Cu₄ZrS₄ in I4̄2m, no. 121 by HSE06 => onset of strong absorption (10 per μm) 3.267 eV, reflectance at 589 nm 24.39 %, refractive index at 589 nm 2.951, extinction coefficient at 589 nm 0.000, refractive index at 193 nm 1.993, extinction coefficient at 193 nm 0.734
Cu3AgZn2Si2Te8 in C2 by TASK => onset of strong absorption (10 per μm) 1.877 eV, reflectance at 589 nm 28.51 %, refractive index at 589 nm 3.138, extinction coefficient at 589 nm 0.660, refractive index at 193 nm 2.179, extinction coefficient at 193 nm 1.976
CsSnBr3 in P4/mbm by HSE06 => onset of strong absorption (10 per μm) 2.538 eV, reflectance at 589 nm 16.78 %, refractive index at 589 nm 2.347, extinction coefficient at 589 nm 0.281, refractive index at 193 nm 1.569, extinction coefficient at 193 nm 0.682
MgCu₂GeSe₄ in I4̄, no. 82 by N12-SX => onset of strong absorption (10 per μm) 2.048 eV, reflectance at 589 nm 32.31 %, refractive index at 589 nm 3.545, extinction coefficient at 589 nm 0.540, refractive index at 193 nm 2.532, extinction coefficient at 193 nm 1.209
K₂Au₂ZrTe₄ in C222, no. 21 by LAK => onset of strong absorption (10 per μm) 1.666 eV, reflectance at 589 nm 38.32 %, refractive index at 589 nm 3.521, extinction coefficient at 589 nm 1.547, refractive index at 193 nm 1.703, extinction coefficient at 193 nm 1.660
Mg₄HfSiO₈ in P3m1, no. 156 by r2SCAN => onset of strong absorption (10 per μm) 6.522 eV, reflectance at 589 nm 7.713 %, refractive index at 589 nm 1.769, extinction coefficient at 589 nm 0.000, refractive index at 193 nm 2.171, extinction coefficient at 193 nm 0.143
SiNH₆F in R3m, no. 160 by r²SCAN+D3(BJ) => onset of strong absorption (10 per μm) 7.109 eV, reflectance at 589 nm 4.846 %, refractive index at 589 nm 1.565, extinction coefficient at 589 nm 0.000, refractive index at 193 nm 1.884, extinction coefficient at 193 nm 0.028
Sr2HfPtO6 in Fm-3m, at 5 GPa by r2SCAN => onset of strong absorption (10 per μm) 4.335 eV, reflectance at 589 nm 15.76 %, refractive index at 589 nm 2.316, extinction coefficient at 589 nm 0.000, refractive index at 193 nm 2.521, extinction coefficient at 193 nm 1.177